Calculated properties

crystal, case, theory, remark, quadrupole coupling C_Q of ¹⁷O [MHz]
low-density a-InGaZnO₄ (ρ = 5.53 g/cm³), "O atom (bonded to 1 In, 1 Ga and 2 Zn; 2.82 Å from the defect) at interstitial H (charge -1; as a hydroxyl; nearest metals Ga at 2.4 Å, Ga at 2.5 Å, Zn at 2.5 Å, Zn at 2.7 Å and In at 2.9 Å)", LAK on r2SCAN geometries, "such values missed their lab check; a learned potential made the glass; metals trap two of the electrons, and in HSE06 such forms are almost never as stable as charge +1; includes a lasting rearrangement of the glass", 1.40